With r²SCAN, with faces that PET-OMat relaxed and DFT didn't, we obtain for scheelite-type YAsO4 [I4_1/a] an E_f of a 5 nm particle (ML-relaxed slabs, no DFT relaxation) of -2.529 eV per atom.
Calculations on tetragonal NbO(PO4) with r²SCAN, with faces that PET-OMat relaxed and DFT didn't yield an E_f of a 5 nm particle (ML-relaxed slabs, no DFT relaxation) of -2.619 eV per atom.
With r²SCAN, with faces that PET-OMat relaxed and DFT didn't, we obtain for YNbN2 [R-3m] an E_f of a 5 nm particle (ML-relaxed slabs, no DFT relaxation) of -1.457 eV per atom.
Calculations on double perovskite Ba2MgWO6 [Fm-3m] with r²SCAN, with faces that PET-OMat relaxed and DFT didn't yield an E_f of a 5 nm particle (ML-relaxed slabs, no DFT relaxation) of -2.904 eV per atom.